Crystal & Space group & System & Theory & Computed E_g (direct) [eV] \\
\hline
SrSe2 & I4/mcm & - & HSE06@PBE & 2.406 \\
elemental sulfur (S) & P3121 & +2.25% biaxial strain in (0001), no Poisson relaxation & PBE+D3 & 2.318 \\
AsSbSTe2 & R3m & - & optB88-vdW & 0.408 \\
ScInAlN3 & P3m1 & ε_[1-100] = -1.5%, uniaxial & HSE06 & 3.482 \\